First-principles data

Ti₂TaNbAl₁₂ in Pmmm
functional: WC
density of states within about 0.4 eV of the Fermi energy: 0.313 states/eV per atom

Rh2Sn in Pnma, In substituting for Sn, 12.5% In
functional: GGA-PBEsol
density of states within about 0.4 eV of the Fermi energy: 0.732 states/eV per atom

Ni₃InBi in P6̄m2, V_In⁰, 30-atom host supercell
functional: LDA
density of states within about 0.4 eV of the Fermi energy: 0.809 states/eV per atom

IrCuAl2 in P4/mmm
functional: r²SCAN
density of states within about 0.4 eV of the Fermi energy: 0.254 states/eV per atom

Sn3Si5 in P3m1
functional: GGA-PBEsol
remark: doubtful
density of states within about 0.4 eV of the Fermi energy: 0.177 states/eV per atom

TiNbGe₂ in Amm2
functional: GGA-PBE
density of states within about 0.4 eV of the Fermi energy: 0.644 states/eV per atom

HfZrN₂ in P3̄m1
functional: rev-vdW-DF2
density of states within about 0.4 eV of the Fermi energy: 0.314 states/eV per atom

A15 trichromium silicide, Al_Si, site fraction 1/8
functional: optB86b-vdW
density of states within about 0.4 eV of the Fermi energy: 0.683 states/eV per atom

V₂CSi in R3̄m, N_C, 14.3% N doping
functional: LDA
density of states within about 0.4 eV of the Fermi energy: 0.865 states/eV per atom

Co₃Pt₅GeSi₇ in Pm, Al_Si (site 5 of 7), 14.3% Al doping
functional: r²SCAN
density of states within about 0.4 eV of the Fermi energy: 0.215 states/eV per atom

LiTi2O4 in I41/amd
functional: GGA-PBE
density of states within about 0.4 eV of the Fermi energy: 0.342 states/eV per atom

SnGe₃ in P6₃mc, Ga_Ge (next to 3 Ge and 1 Sn), 16.7% Ga doping
functional: LDA
density of states within about 0.4 eV of the Fermi energy: 0.280 states/eV per atom